DFT results

trigonal Sn3SSe3Te2 in P3m1 was studied in r2SCAN+D3(BJ), where its energy of formation equals -0.32 eV per atom. trigonal Ni2ScP2 in P-3m1 was studied in r2SCAN, where its energy of formation equals -0.99 eV per atom. WMoCuPt in Pmmm was studied in PBEsol, where its energy of formation equals 0.03 eV per atom. rhombohedral Zn2Hg2CdS5 in R3m was studied in LDA, where its energy of formation equals -0.55 eV per atom. Within HSE06, TaPt2Ag in P4/mmm is found to have an energy of formation of -0.45 eV per atom. Within HSE06, orthorhombic SnSi4C2Ge3 in Imm2 is found to have an energy of formation of 0.32 eV per atom. Within MACE-MPA-0+D3(BJ) (machine-learned potential), tetragonal SiGe3S8 in I-42m is found to have an energy of formation of -0.45 eV per atom. rhombohedral InCuSi2O6 in R32 was studied in RPA@r2SCAN, where its energy of formation equals -2.04 eV per atom. hexagonal SnRu3CaGe in P-6m2 was studied in PBEsol, where its energy of formation equals -0.08 eV per atom. Within WC, cubic potassium lithium sulfate in F-43m (remark: doubtful: it includes the strain energy of another functional's geometry) is found to have an energy of formation of -1.89 eV per atom. Within PBEsol, rhombohedral Al3InAsSb3 in R3m is found to have an energy of formation of -0.14 eV per atom. Within SevenNet-0+D3(BJ) (machine-learned potential), rhombohedral CaS2O6 in R3 is found to have an energy of formation of -1.83 eV per atom.